Calculations on the reaction EtOH → OEt* + H* (by O-H scission; EtOH = ethanol) on clean (111) surface of platinum (cell footprint 1.07 nm²) with r2SCAN+rVV10 (remark: its electronic state is in doubt) yield a Bader charge of the reacting Pt atom at the transition state of 0.25 e, a Bader charge of the reacting O atom at the transition state of -0.94 e and a Bader charge of the reacting H atom at the transition state of 0.21 e.